First-principles data

When TiN (2 nm) with Al + C at the Σ5(210) GBs is calculated with GGA-PBE, the solution energy of copper is 0.768 eV, the Cu migration barrier is 0.809 eV and the grain boundary formation energy is 1.64 J m⁻².